Calculations on negative charge carriers (e⁻) in OsSbSe [No. 14] with HSE06 + SOC yield a Seebeck coefficient S at T = 600 K and doping concentration 1e+18 cm⁻³ of -787 uV/K, a Seebeck coefficient S at T = 600 K and doping concentration 1e+19 cm⁻³ of -589 uV/K, a Seebeck coefficient S at T = 600 K and doping concentration 1e+20 cm⁻³ of -392 uV/K and a Seebeck coefficient S at T = 600 K and doping concentration 1e+21 cm⁻³ of -199 uV/K. Calculations on mobile holes (h⁺) in Sr3TeS2 [No. 164] with r2SCAN + SOC yield a Seebeck coefficient S at T = 600 K and doping concentration 1e+18 cm⁻³ of 551 uV/K, a Seebeck coefficient S at T = 600 K and doping concentration 1e+19 cm⁻³ of 354 uV/K, a Seebeck coefficient S at T = 600 K and doping concentration 1e+20 cm⁻³ of 165 uV/K and a Seebeck coefficient S at T = 600 K and doping concentration 1e+21 cm⁻³ of 51 uV/K.